DFT results

BaCaO₆Sn₂ [P4/mmm, #123] | r2SCAN meta-GGA | volume: 13.6 Å³ per atom
B₂Ba₂MnO₆ [C2/m, #12], spins antiparallel between neighbouring (010) planes | MS1 | maximum atom-resolved spin moment: 4.572 μB | total energy relative to the ferromagnetically initialized calculation: -8.38 meV per Mn atom
GeMn [Pm3̄m, #221] | r2SCAN meta-GGA | theoretical density: 6.512 g cm⁻³ | mean distance to the closest neighbouring atom: 2.764 angstrom | length of lattice vector a: 3.192 angstrom | avg. NN distance at the Ge site (8 neighbors): 2.764 angstrom
GeIn₄Sc₅ [P4/mmm, #123], biaxial ε_∥ = -1.5%, (110) plane | r2SCAN meta-GGA | volume: 21.2 Å³ per atom
ScWMo4 [C2/m] | PET-MAD-S 1.6 (machine-learned potential) (remark: without LO-TO splitting) | ω_max(Γ): 283 cm-1
PtSe₂ [Pnnm, #58] | r2SCAN meta-GGA | theoretical density: 9.300 g cm⁻³ | mean distance to the closest neighbouring atom: 2.528 angstrom | length of lattice vector a: 5.522 angstrom | b-axis length: 5.912 angstrom | cell length c: 3.861 angstrom | avg. NN distance at the Pt site (6 neighbors): 2.541 angstrom; vs lab value: PtSe2 (P-3m1): density = 9.53 g/cm³
O₅SSn₂ [P4̄2₁c, #114] | HSE06 hybrid DFT | length of lattice vector a: 11.18 angstrom | cell length c: 8.982 angstrom | theoretical density: 4.133 g cm⁻³ | mean distance to the closest neighbouring atom: 1.728 angstrom; vs lab value: a = 10.93, c = 8.931 Å (tetragonal, X-ray diffraction), density = 4.35 g/cm³ (calculated from X-ray cell)
Cr₃Ni [Pm3̄n, #223], biaxial ε_∥ = -1%, (001) plane | r2SCAN meta-GGA | average DOS within approximately ±0.2 eV of the Fermi level: 1.368 states/eV per atom | energy relative to the unstrained structure: 3.820 meV/atom | mean in-plane stress (negative in compression): -5.693 GPa
MnOsSi₂ [P2₁, #4] | OFR2 | magnetic moment: 0.59 Bohr magnetons per atom
Cd₄Mg₂SSe₄Te [Cm, #8] | DFT (PBEsol) | m_h* (harmonic average over directions): 0.287 mₑ
Ir₇Pt [Fmm2, #42] | DFT (PBEsol) | calculated bandgap energy: 0.00 eV
Co₃Ni [Pmmn, #59] | DFT (PBEsol) | magnetic moment: 1.38 Bohr magnetons per atom